| Compound | Space group | Case | Theory | Result |
|---|---|---|---|---|
| CaGaGeH | P3m1 | (11-20) surface, 10.4 Å film | optB86b-vdW | electron affinity (EA) 3.76 eV |
| Si2CGe | R3m, rhombohedral | (11-20) facet, 3.4 Å thick | SevenNet-l3i5 (machine-learned potential) | surface energy per unit area 0.83 J/m^2 |
| CrAuS2 | R-3m, rhombohedral | - | r2SCAN | computed Eg 1.07 eV |
| ordered Cd0.5Zn0.5S0.5Se0.5 | P3m1, trigonal | point defect Cl_S (next to 3 Cd and 1 Zn), substituted fraction x = 1/8 | PBE | substitutional energy 0.64 eV |
| B1 InN | - | point defect Pb_In, substituted fraction x = 1/16 | PW91 | electronic DOS in a window of about ±0.4 eV centered on the Fermi energy 0.067 states/eV per atom |
| CuTe | Fm-3m, cubic | (110) facet, 3.8 Å thick | PBEsol | WF 5.04 eV |
| Li2Te | - | film with its surfaces parallel to the (111) planes, t ≈ 11 Å, outermost Li atoms replaced with Cu | HSE03 | computed direct band gap 1.840 eV |
| Al4Li5 | P-3m1, trigonal | (10-10) facet, 3.8 Å thick | PBEsol | computed Eg 0.00 eV |